Calculated properties

Within r2SCAN+U, tetragonal Mg10Ni5O16 [No. 139] is found to have an average volume per atom of 9 Å³ per atom. orthorhombic Ba2SiTeS3 [No. 62] was studied in HSEsol, where its formation enthalpy equals -1.7 eV/atom. neodymium aluminum oxide perovskite [No. 167] was studied in DFT (r2SCAN) (remark: 4f moments left out), where its total magnetic moment per atom equals 0.0 μB/atom. Within DFT-PBE, double perovskite Sr2NiIrO6 [No. 14] is found to have a formation enthalpy of -1.6 eV/atom. Within DFT (r2SCAN), Cr2Ru2C [P-3m1] (no spin) is found to have a density ρ of 9.47 g/cm3, an energy of cohesion of 5.36 eV/atom and a DOS at the Fermi level of 0.75 per eV per atom. rhombohedral SrLaNiRuO6 [No. 146] was studied in r2SCAN+U, where its average volume per atom equals 12 Å³ per atom. orthorhombic LaAuO3 [No. 40] was studied in hybrid DFT (HSE06), where its calculated E_g^dir equals 3.57 eV, its density ρ equals 8.45 g/cm3 and its decomposition energy (negative if stable) equals -62 meV per atom. trigonal CsMgAlCl6 [No. 149] was studied in r2SCAN+rVV10, where its total magnetic moment per atom equals 0.0 μB/atom.